We ran hybrid DFT (HSE06) on LaBiO₂Se (No. 107) (in the LaBiO₂Te lattice) and found that its calculated direct band gap is 1.752 eV.
When AgPbP (No. 160) is calculated with DFT-PBEsol (remark: doubtful: the gap is so narrow that the bands may be inverted), the electron effective mass m* is 0.06 m_e.
We ran DFT-PBEsol on MnNi₂O₆ (No. 162) (remark: doubtful: it includes the strain energy of another functional's geometry) and found that its formation enthalpy is -1.09 eV atom⁻¹.
We ran DFT-PBEsol on CrB-type yttrium monosilicide and found that its mean atomic volume is 21.1 Å³/atom.
When Ag₃O₂ (No. 166) is calculated with DFT (r2SCAN), the D(E) averaged from about 0.4 eV below to about 0.4 eV above EF is 0.541 states/eV per atom and the highest zone-center phonon frequency of the computed cell is 562.1 cm-1.
When ordered In₀.₇₅Al₀.₂₅Sb₀.₂₅P₀.₇₅ (No. 25) is calculated with rev-vdW-DF2 (remark: without LO-TO splitting), the ω_max(Γ) is 381 cm-1.
When LuZr₃N₄ (No. 221) is calculated with hybrid DFT (HSE06), the calculated energy gap is 0.00 eV.
We ran hybrid DFT (HSE06) on ordered In₀.₂₅Ga₀.₇₅P (No. 6) (P = 3 GPa) and found that its calculated direct band gap is 1.944 eV.
When FePd3 (P4/mmm) is calculated with PBEsol+DMFT, the calculated energy gap is 0.00 eV. As measured, FePd3 (Pm-3m) has a band gap of 0 eV (a metal, no gap).
When Ba₂PbF₆ (No. 71) is calculated with DFT (r2SCAN) (remark: without LO-TO splitting), the ω_max(Γ) is 311 cm-1.
When TiIrCu4 (F-43m) is calculated with WC, the mean atomic volume is 12.4 Å³/atom.
When CaScTaCu₂ (No. 119) is calculated with DFT (r2SCAN), the phonon-induced electrical resistivity parallel to the basal plane at 300 K is 146.7 micro-ohm cm, the phonon-induced electrical resistivity in the c direction at 300 K is 209.7 micro-ohm cm, the electron-phonon coupling parameter is 0.756 and the mean free path of electrons at 300 K is 1.714 nm.